{"compound": "hafnium tungsten carbide (Hf3WC4)", "space_group": "R-3m, No. 166", "method": "r2SCAN meta-GGA", "ρ [g/cc]": 13.43, "cohesive energy per atom [eV per atom]": 7.98, "density of states at the Fermi level [per eV per atom]": 0.207}